- a shorted capacitor of polar (Pca21) Hf0.5Zr0.5O2 (111) between Ru(0001) electrodes, 6 cation planes thick, ordered alloy, hcp Ru strained to fit the film, abrupt single-domain model, polarization counted from cubic fluorite: r2SCAN+rVV10 (remark: not checked against measurements) out-of-plane polarization at the film center normalized to the bulk value 109 %
- wurtzite-phase AlN(0001) layer between two aluminum (111) contacts held at the same potential, 10 cation planes thick, fcc Al strained to fit the film, abrupt single-domain model: r2SCAN+rVV10 (remark: not checked against measurements; an electrode reconstructed) out-of-plane polarization at the film center normalized to the bulk value 100 %
- T-phase (P4mm) PbTiO₃ (001) layer between two grounded Pt (001) contacts, 17 cation planes thick, ending in TiO2, fcc Pt strained to fit the film, abrupt single-domain model, with Zr in place of all the outermost cations at its top interface, polarized away from the top interface: r2SCAN+rVV10 (remark: not checked against measurements) out-of-plane polarization at the film center normalized to the bulk value 101 %
- shorted capacitor of wurtzite Al0.67Sc0.33N (0001) on Ti-ended TiN(111) and under Ru(0001), 8 cation planes thick, ordered alloy with zigzag chains of the rarer cation, rock-salt TiN and hcp Ru strained to fit the film, abrupt single-domain model, polarized away from the top interface: r2SCAN+rVV10 (remark: not checked against measurements; the bottom electrode is strained by up to 5.6%) out-of-plane polarization at the film center normalized to the bulk value 101 %
- (0001)-oriented wurtzite Al₀.₆₇Sc₀.₃₃N between short-circuited titanium-terminated TiN(111) electrodes, 8 cation planes thick, ordered alloy with zigzag chains of the rarer cation, rock-salt TiN strained to fit the film, abrupt single-domain model, with 1/3 N removed for each outermost cation at its top interface, polarized toward the top interface: r2SCAN+rVV10 (remark: not checked against measurements; the electrode is strained by up to 5.6%) out-of-plane polarization at the film center normalized to the bulk value 100 %
- T-phase (P4mm) PbTiO₃ (001) layer between two grounded Ir (001) contacts, 17 cation planes thick, ending in PbO, fcc Ir strained to fit the film, abrupt single-domain model: r2SCAN+rVV10 (remark: not checked against measurements) out-of-plane polarization at the film center normalized to the bulk value 104 %
- tetragonal PbTiO₃(001) film (space group P4mm) between two short-circuited RuO₂-terminated SrRuO₃(001) electrodes, 17 cation planes thick, ending in PbO, cubic perovskite SrRuO3 strained to fit the film, abrupt single-domain model: r2SCAN+rVV10 (remark: not checked against measurements; a band edge is near the Fermi level in r2SCAN+rVV10, so carriers may spill into the film) out-of-plane polarization at the film center normalized to the bulk value 76 %
- tetragonal BaTiO₃(001) film (space group P4mm) between two short-circuited SrO-terminated SrRuO₃(001) electrodes, 25 cation planes thick, ending in TiO2, cubic perovskite SrRuO3 strained to fit the film, abrupt single-domain model: r2SCAN+rVV10 (remark: not checked against measurements; a band edge is near the Fermi level in r2SCAN+rVV10, so carriers may spill into the film) out-of-plane polarization at the film center normalized to the bulk value 78 %